| formula | space group | case | theory | remark | result |
|---|---|---|---|---|---|
| InAl₂P₃ | C2/m | at 1.5 GPa | DFT (PBEsol) | - | volume 22 A^3/atom |
| CsSrBi | P4/nmm | at 3 GPa | HSEsol | - | computed energy band gap 1.6 eV |
| Mg2Hg2SSe3 | P3m1 | - | DFT (PBEsol) | - | bulk modulus K 51 GPa |
| NiCdF₆ | R3̄ | - | HSE06 hybrid DFT | - | electron effective mass 2.91 m₀ |
| Cd₆S₂Se₃Te | Cm | +0.8% biaxial strain in the (001) plane | Stillinger-Weber (force field) | - | volume 28 A^3/atom |
| Zr₃NbTi₂Ge₄ | Amm2 | - | r2SCAN meta-GGA | - | average DOS within approximately ±0.2 eV of the Fermi level 0.745 states/eV per atom |
| SrLa₂SnO₆ | R3̄ | - | HSE06 hybrid DFT | - | formation energy -2.9 eV atom⁻¹ |
| HfTa₂TiO₈ | P2/m | at 5 GPa | r2SCAN meta-GGA | - | a-axis lattice constant 4.755 angstrom; lattice parameter b 3.080 angstrom; lattice constant c 9.452 angstrom; density 8.594 g/cm3; mean distance to the closest neighbouring atom 1.996 angstrom; shortest Hf–neighbor distance in the first coordination shell 2.047 angstrom |
| HfPd₂NiGe₂ | P4̄m2 | - | MS1 | - | average DOS within approximately ±0.2 eV of the Fermi level 0.605 states/eV per atom |
| Cu₂Ni₃Sn₂ | C2/m | - | DFT (PBEsol) | - | average DOS within approximately ±0.2 eV of the Fermi level 0.598 states/eV per atom |
| LaZn₂GeC | Cmcm | -0.8% biaxial strain in the (001) plane | DFT-LDA | - | computed energy band gap 0.0 eV |
| C₂H₆N₁₀O₂ | P1̄ | at 2 GPa | rVV10 | without LO-TO splitting | highest phonon wavenumber at q = 0 (without LO–TO splitting) 2978 cm⁻¹ |
| SiCl4 | I-43m | at 1 GPa | r2SCAN+D4 | - | computed energy band gap 6.3 eV |
| PbMg₂SeTe₂ | P3m1 | at 2 GPa | TPSSh | - | computed energy band gap 1.2 eV |
| SrSnS₃ | Pm3̄m | - | SCAN | doubtful: it includes the strain energy of another functional's geometry | formation energy -1.0 eV atom⁻¹ |
| C₅H₉NO₆S | P1̄ | +1.5% uniaxial strain along [001] | r2SCAN+D3(BJ) | - | computed E_g^dir 3.630 eV |
| NbV₂CrN₄ | Cmmm | - | HSE06 hybrid DFT | doubtful | computed energy band gap 0.0 eV |
| CH₃Cl | P2₁/c | - | DFT-LDA | - | directionally averaged hole effective mass (harmonic mean) 2.870 m₀ |
| AgCNS | C2/c | - | vdW-DF-cx | - | computed E_g^dir 2.695 eV |
| CSi5 | C222 | +4.5% biaxial strain in the (010) plane | HSE06 hybrid DFT | - | computed E_g^dir 0.426 eV |
| HfNi6Ge6 | P6/mmm | - | PBEsol+DMFT | - | highest long-lived on-site d-electron moment in the paramagnetic (PM) phase 0.061 μB; max. instantaneous d moment 0.986 μB; quasiparticle mass enhancement 1.203 |
| LaAlP2O6 | R-3m | - | r2SCAN meta-GGA | doubtful | electron effective mass 8.73 m₀ |
| Fe2Co7Pt3 | Cm | -1% biaxial strain in the (001) plane | DFT (PBEsol) | - | average DOS within approximately ±0.4 eV of the Fermi level 1.049 states/eV per atom; spin polarization around the Fermi energy -45.32 %; maximum atom-resolved spin moment 2.710 μB; ΔE vs. the undeformed cell 3.251 meV/atom; average in-plane stress (tensile positive) -4.507 GPa |
| Ag₈Al₂P | C2/m | on the lattice of Pd8Al2P | r2SCAN meta-GGA | - | mean distance to the closest neighbouring atom 2.463 angstrom; Ag-site bond distance averaged over the first neighbor shell 2.730 angstrom |